compound, space group, case, functional, remark, result
In2Y4O9, Cm, -, PBEsol, doubtful, harmonic mean of the directional hole effective masses 2.143 m0
ScCuCl4, I-4, -, PBEsol, doubtful: it relaxed to a cell whose proportions differ from the given one's by over 8%, static k value 5
Ta2P3, P-6m2, on the lattice of Mo2P3, LDA, -, N(E) within ~0.2 eV of E_F 0.611 states/eV per atom
Ge7C, Amm2, +0.8% biaxial strain in the (001) plane, PET-MAD-S 1.6 (machine-learned potential), -, cell volume per atom 20 Å^3/atom
CuSnAs2, I-42d, -, PBEsol, -, N(E) within ~0.2 eV of E_F 0.495 states/eV per atom; Voigt–Reuss–Hill shear modulus 13.25 GPa; modulus of elasticity (Hill average) 37.37 GPa; elastic constant C11 76.21 GPa; elastic constant C12 67.75 GPa; elastic constant C13 62.84 GPa
AlZnNi3Ca, P2/m, -, PBEsol, -, B_0 114 GPa
YSbO2F2, P-4m2, -, SevenNet-0 (machine-learned potential), -, cell volume per atom 14 Å^3/atom
Ag5Co, Cmmm, -, r2SCAN, not the ground state, N(E) within ~0.2 eV of E_F 0.295 states/eV per atom; maximum site-projected spin moment 2.018 μ_B
PbAlMn2, I4mm, on the lattice of Mn2AlGe, PBEsol, -, N(E) within ~0.2 eV of E_F 0.584 states/eV per atom; mean carrier speed at the Fermi energy 2.124 10⁵ m/s
Nb4Ta3, I4/mmm, -1.6% biaxial strain in the (001) plane, PET-OMAD-S (machine-learned potential), -, cell volume per atom 17 Å^3/atom
LuFr3F6, I4/m, -, HSE06+BSE, doubtful, binding energy of the first direct exciton 1.835 eV; E_opt (first bright exciton) 5.720 eV; refractive index at 589 nm including excitonic effects 1.559
Si3Ge2Sn, P3m1, -, r2SCAN, -, cell volume per atom 23 Å^3/atom